First-principles data

crystal, case, method, nearest-neighbor Au–N distance (2 N atoms) [Å], Au–N stretching force constant for the 2 nearest N neighbors [eV/Å²], Au–N distance (3rd to 4th nearest N atoms) [Å], Au–N stretching force constant for the 3rd to 4th nearest N atoms [eV/Å²]
GaN (gallium nitride), "Au substitutional on Ga (Au_Ga), charge -2", r2SCAN meta-GGA, 2.15, 6.6, 2.41, 2.1